Calculations on AgPt$_{4}$ (I4/m) with DFT (PBEsol) yield a volume of 15 Å³ per atom.
With BEEF-vdW, we obtain for a neutral Cu vacancy (next to 10 Cu and 2 Ni) in Ni2Cu7 (P-31m) (27-atom cell, Ni-rich) (remark: doubtful: it includes the strain energy of another functional's geometry) a formation energy of 0.9 eV.
With DFT (r2SCAN), we obtain for Cu$_{8}$Ti$_{3}$ (C2/m) a lattice parameter a of 7.987 Å, a b-axis lattice constant of 3.807 Å, a unit-cell parameter c of 9.774 Å, a density of 7.667 g/cm³, a ⟨d$_{NN}$⟩ of 2.559 Å and a conventional-cell β of 108.2 °.
With BLYP, we obtain for Mo$_{2}$ReTi$_{5}$ (Pmm2) (remark: doubtful: it includes the strain energy of another functional's geometry) a ΔH$_{f}$ of -0.1 eV/atom.